formula & space group & case & method & surface energy per unit area [J m-2] \\
\hline
barium carbonate (BaCO$_3$) & Pnma, no. 62 & (001) facet, 4.4-Å-thick slab & MACE-MPA-0+D3(BJ) (machine-learned potential) & 0.69 \\